Simulation summary

compound; symmetry; case; method; remark; electron work function [eV]
Cu2SnBi (11-20) surface; P-6m2; 6.4 Å film; PBE+D3; -; 4.4
AlB2P3 (11-20) surface; P3m1; 5.1 Å film; HSEsol; doubtful: the run may have ended in a false, metastable or unconverged electronic or spin state; 5.7
SrLa (11-20) surface; P-6m2; 5.8 Å film; PBEsol; -; 2.6
VS2; P42/mnm; (100) surface, 14.2 Å film; PBE; -; 5.7